| compound | case | functional | remark | net Bader charge on the adsorbate [e] | work function change on adsorption [eV] | highest harmonic wavenumber of the adsorbate [cm-1] |
|---|---|---|---|---|---|---|
| SiH4(ads) on Mo(321) with an initial acetylacetonate coverage of 1.8 per nm² | 1.67 nm² cell, acac: acetylacetonate | rev-vdW-DF2 | an adsorbed state may be short-lived; it may split as it lands; the layer has a lower arrangement that the search missed | -0.92 | 0.05 | 2056 |
| Co(acac)3 adsorbed on Si-terminated CoSi2(111) precovered with 2.0 N(CH3)2 per nm² | 1.49 nm² cell, acac: acetylacetonate | rev-vdW-DF2 | - | -0.06 | -0.13 | 3111 |